Simulation summary

Compound	Space group	Case	Theory	Remark	Result
CsBiS2 (cesium bismuth sulfide)	R-3m	-	PBEsol	-	reciprocal of the direction-averaged inverse hole effective mass 0.722 m₀; Hill-averaged shear modulus GH 22.77 GPa; Hill Young's modulus EH 57.68 GPa; elastic tensor component C11 71.43 GPa; elastic tensor component C12 20.12 GPa
LaGaSe2 (lanthanum gallium selenide)	Pm	-	PBEsol	-	reciprocal of the direction-averaged inverse hole effective mass 0.317 m₀
ZnGePAs	Cc	-	r2SCAN	-	reciprocal of the direction-averaged inverse hole effective mass 0.173 m₀
Mg2Si2PSb3	C2	-	PBEsol	-	reciprocal of the direction-averaged inverse hole effective mass 0.199 m₀; Hill-averaged shear modulus GH 21.31 GPa; Hill Young's modulus EH 56.25 GPa; Poisson's ratio (Hill) 0.320; longitudinal acoustic velocity (polycrystalline average) 4.586 km s⁻¹
Ag2ZnGeSe3S	Cm	-	r2SCAN	-	reciprocal of the direction-averaged inverse hole effective mass 0.198 m₀; highest Γ-point phonon frequency of the simulation cell 342.6 cm^-1; mixing energy relative to Ag2ZnGeS4 and Ag2ZnGeSe4 in the I-42m structure 2.042 meV/atom
SrSnS2 (strontium tin sulfide)	R-3m	-	LDA (VWN)	-	reciprocal of the direction-averaged inverse hole effective mass 0.350 m₀
Na2InGaTe4 (sodium indium gallium telluride)	I-42m	-	r2SCAN	-	reciprocal of the direction-averaged inverse hole effective mass 0.958 m₀
Lu3AuO6	P-1	-	r2SCAN	doubtful	reciprocal of the direction-averaged inverse hole effective mass 1.599 m₀
Ba3Br2Cl4	Amm2	-	r2SCAN	doubtful	reciprocal of the direction-averaged inverse hole effective mass 1.253 m₀
BiGeSbSe4	R3m	-	LDA	doubtful: the gap is so narrow that the bands may be inverted	reciprocal of the direction-averaged inverse hole effective mass 0.368 m₀
AlNbO4 (aluminum niobium oxide)	P2/c	-	MS0	doubtful	reciprocal of the direction-averaged inverse hole effective mass 1.526 m₀
TlS3Cl	R3m	-	PBEsol	doubtful	reciprocal of the direction-averaged inverse hole effective mass 2.748 m₀
ZrTi3N4O2	Amm2	-	PBEsol	doubtful: it relaxed to a cell whose proportions differ from the given one's by over 8%	reciprocal of the direction-averaged inverse hole effective mass 0.503 m₀; Hill-averaged shear modulus GH 41.50 GPa; Hill Young's modulus EH 115.2 GPa; highest Γ-point phonon frequency of the simulation cell 874.9 cm^-1; mixing energy relative to Zr2N2O and Ti2N2O in the I4/mmm structure 22.75 meV/atom; Poisson's ratio (Hill) 0.388
RbScTeSe	P1	-	PBEsol	-	reciprocal of the direction-averaged inverse hole effective mass 0.334 m₀; Hill-averaged shear modulus GH 21.76 GPa; Hill Young's modulus EH 54.40 GPa; highest Γ-point phonon frequency of the simulation cell 252.6 cm^-1; mixing energy relative to RbScTe2 and RbScSe2 in the R-3m structure 15.48 meV/atom; Poisson's ratio (Hill) 0.250
Rb3AuI2	I4/mmm	-	PBEsol	-	reciprocal of the direction-averaged inverse hole effective mass 1.819 m₀; Hill-averaged shear modulus GH 5.18 GPa; Hill Young's modulus EH 13.43 GPa; elastic tensor component C11 17.71 GPa; elastic tensor component C12 12.50 GPa
NaLiNb2O4 (sodium lithium niobium oxide)	P-6m2	superlattice, 2/2 stacking	PBEsol	-	reciprocal of the direction-averaged inverse hole effective mass 0.636 m₀; Hill-averaged shear modulus GH 107.5 GPa; Hill Young's modulus EH 264.2 GPa; Poisson's ratio (Hill) 0.228; longitudinal acoustic velocity (polycrystalline average) 7.292 km s⁻¹; polycrystalline shear wave velocity 4.326 km s⁻¹
In2S2Te	I41md	-	r2SCAN	-	reciprocal of the direction-averaged inverse hole effective mass 2.206 m₀
Ba3OS2	P-3m1	-	WC	-	reciprocal of the direction-averaged inverse hole effective mass 0.650 m₀
BeCdSSe	R3m	-	mBJ	-	reciprocal of the direction-averaged inverse hole effective mass 0.518 m₀
Sb4Se4ICl3	Cm	-	rVV10	-	reciprocal of the direction-averaged inverse hole effective mass 0.494 m₀; Hill-averaged shear modulus GH 11.85 GPa; Hill Young's modulus EH 30.70 GPa; highest Γ-point phonon frequency of the simulation cell 216.4 cm^-1; mixing energy relative to SbSeCl and SbSeI in the R-3m structure 3.738 meV/atom; Poisson's ratio (Hill) 0.296
CuCdAlS3 (copper cadmium aluminum sulfide)	Cm	-	r²SCAN+D3(BJ)-ATM	doubtful	reciprocal of the direction-averaged inverse hole effective mass 0.997 m₀
NaLi2GaI4 (sodium lithium gallium iodide)	I4/mmm	-	HLE16	-	reciprocal of the direction-averaged inverse hole effective mass 0.394 m₀
In2PbBr6	R3	-	r²SCAN+rVV10	-	reciprocal of the direction-averaged inverse hole effective mass 2.472 m₀
Be2SrAs2 (beryllium strontium arsenide)	P-3m1	-	LDA	-	reciprocal of the direction-averaged inverse hole effective mass 0.220 m₀